According to r²SCAN, BaPt2BiSb (space group P21/m) has an average distance from Ba to its 17 nearest neighbors of 3.660 Å.

At the r²SCAN level, ordered Ba$_{0.5}$Ca$_{0.5}$Pt$_2$BiSb (space group P2$_1$/m) (2 + 2 superlattice) shows an average distance from Ba to its 17 nearest neighbors of 3.660 Å and an average distance from Ca to its 17 nearest neighbors of 3.620 Å.